YPt6Cu6 (space group Immm)
functional: r²SCAN
E<sub>form</sub>: -0.4 eV/atom

Cu2ZnSnS4 (space group I-42m)
functional: r²SCAN
absolute value of the nuclear quadrupole coupling constant of sulfur: 18.0 MHz
highest nuclear quadrupole resonance frequency of sulfur: 9.24 MHz

VZrSr<sub>2</sub>O<sub>6</sub> (space group P2<sub>1</sub>/c, monoclinic)
functional: r2SCAN+U
K/G: 2.13
compressional wave velocity: 7.18 km/s
transverse sound velocity: 3.85 km/s
mean sound velocity v<sub>m</sub>: 4.30 km/s
Debye characteristic temperature: 549 K
κ<sub>min</sub>: 1.5 W/m·K

AmGe2VO7 (space group C2)
functional: HSE
calculated bandgap energy: 2.8 eV

Pu<sub>3</sub>CrK<sub>3</sub>S<sub>8</sub> (space group R-3m, rhombohedral)
functional: r2SCAN+rVV10
net spin moment: 1.1 μB per atom

AlBaSi<sub>5</sub>O<sub>2</sub>N<sub>7</sub> (space group P1, triclinic)
functional: r²SCAN
elastic constant C<sub>11</sub>: 334 GPa
elastic constant C<sub>12</sub>: 75.8 GPa
elastic constant C<sub>13</sub>: 71.7 GPa
elastic constant C<sub>22</sub>: 306 GPa
elastic constant C<sub>23</sub>: 131 GPa
elastic constant C<sub>33</sub>: 298 GPa

elemental rhodium (Rh)
functional: r²SCAN
imaginary dielectric function ε<sub>2</sub> (interband only) at 3 eV: 17
imaginary dielectric function ε<sub>2</sub> (interband only) at 5 eV: 4.1

RuBaN<sub>3</sub> (space group Cmcm, orthorhombic)
functional: r²SCAN
distance between nearest nitrogen atoms: 1.24 Å
Ru–N nearest-neighbor distance: 1.86 Å
Ba–N nearest-neighbor distance: 2.82 Å

PdCoZr<sub>6</sub> (space group I4/mmm, tetragonal)
functional: r²SCAN
Zr–Co nearest-neighbor distance: 2.85 Å
Zr–Pd nearest-neighbor distance: 2.85 Å
distance between nearest zirconium atoms: 3.14 Å

Rb<sub>3</sub>N<sub>2</sub>F<sub>9</sub> (space group P321, trigonal)
functional: r2SCAN+rVV10
electron occupation of the 4p subshell per rubidium atom: 6.0
rubidium 4p band centre (filled states only, valence band top at zero): -7.83 eV
electron occupation of the 2p subshell per nitrogen atom: 2.2
nitrogen 2p band centre (filled states only, valence band top at zero): -7.87 eV
electron occupation of the 2p subshell per fluorine atom: 5.3
fluorine 2p band centre (filled states only, valence band top at zero): -3.74 eV

Nb$_2$VPt (space group P4$_2$/mmc)
functional: r²SCAN
logarithmic volume derivative of the magnetic moment: 2.00
bulk modulus −V(∂P/∂V): 201 GPa

Ir<sub>4</sub>La<sub>2</sub>GeP<sub>3</sub> (space group P-4m2, tetragonal)
functional: r²SCAN
density of states at the Fermi level: 0.52 per eV per atom